{"formula": "I-adsorbed Cu(111) (θ = 9.1 I/nm², initially adsorbate-free surface)", "case": "0.66 nm² surface cell", "xc": "rev-vdW-DF2//r2SCAN+rVV10", "remark": "a rebuilt layer, which a real surface needn't reach; r2SCAN+rVV10 missed its lab check on level shifts", "work function [eV]": 6.25, "change in surface work function compared with the surface before modification [eV]": 1.19}
{"formula": "CN/Mo(111)", "case": "surface cell area 1.2 nm²", "xc": "rev-vdW-DF2", "remark": "the surface itself rearranges", "work function at a coverage of 11.6 per nm² [eV]": 7.89, "average Bader charge per adsorbate at a coverage of 11.6 nm⁻² [e]": -1.07, "work function at a coverage of 15.0 per nm² [eV]": 7.76, "average Bader charge per adsorbate at a coverage of 15.0 nm⁻² [e]": -0.99}
{"formula": "O-adsorbed Al(111) (θ = 7.3 O/nm², initially adsorbate-free surface)", "case": "0.83 nm² surface cell", "xc": "RPBE//r2SCAN+rVV10", "remark": "r2SCAN+rVV10 missed its lab check on level shifts", "work function [eV]": 4.09, "change in surface work function compared with the surface before modification [eV]": 0.07}
{"formula": "clean Ru(0001) surface", "case": "inhibitor layer of iodoethane (bound by EtI → C2H4* + I* + ½ H2), 0.6 molecules per nm² in a 1.57 nm² surface cell", "xc": "r2SCAN+rVV10", "remark": "the first product reacted further", "work function [eV]": 4.60}